At the HSE06 hybrid DFT level, UVMoO₆ (space group Cm) shows a maximum site-projected spin moment of 1.811 μB.
According to v2-sregTM, a 2D slab of AuAsTe (space group Pca2₁) (1-layer) has an ionization potential of 4.81 eV.
According to BLYP, the (0 0 1) TaAsTe surface (space group Immm) (12.9 Å thin film) (remark: doubtful) has a N(E) within ~0.2 eV of E_F of 0.647 states/eV per atom.
According to HSE06 hybrid DFT, Y₉Al₃S₂O (space group P-3m1) (remark: doubtful: the cell and its end members may not have kept one structure) has a mixing enthalpy with respect to Pm-3m Y₃AlO and Pm-3m Y₃AlS of 8.751 meV atom⁻¹.
At the HSE06 hybrid DFT level, the (0 1 0) Mg₂PtAg₃O₆ surface (space group C2/m) (13.8 Å thin film) shows a work function φ of 5.44 eV.
At the DFT (PBEsol) level, the (0 0 1) HfTi₂Sb surface (space group Cmcm) (5.9 Å thin film) shows a work function φ of 3.91 eV.
According to r2SCAN-L, Ir substituting for Rh in Zr2NbRh (space group P4/mmm) (1 in 8) has a N(E) within ~0.4 eV of E_F of 1.003 states/eV per atom.
At the r2SCAN meta-GGA level, Sn at the Pb position (SnPb) (next to 5 S and 1 Se) in Pb₄S₃Se (space group Cmmm) (1 out of 16) shows an a-axis lattice constant of 8.510 angstrom, a b lattice parameter of 12.04 angstrom, a c lattice constant of 4.255 angstrom, an avg. dopant–NN distance (6 neighbors) of 2.965 angstrom and a per-atom volume change ΔV/V_0 of -0.426 %.
According to r2SCAN meta-GGA, the (1 1 0) PtAg surface (space group P4/nmm) (7.9 Å thin film) (remark: doubtful) has a N(E) within ~0.2 eV of E_F of 0.617 states/eV per atom.
According to HISS, the (1 0 0) MgAg₂GeSe₄ surface (space group I-4) (11.9 Å thin film) has an ionization potential of 6.97 eV.
At the DFT-LDA level, YGaAl2 (space group P4/mmm) shows a N(E) within ~0.4 eV of E_F of 0.354 states/eV per atom.
At the TM level, Cu₂SnGeO₆ (space group Pmm2) (remark: doubtful: it includes the strain energy of another functional's geometry) shows a mixing enthalpy with respect to Pmma CuGeO₃ and Pmma CuSnO₃ of 64.20 meV atom⁻¹.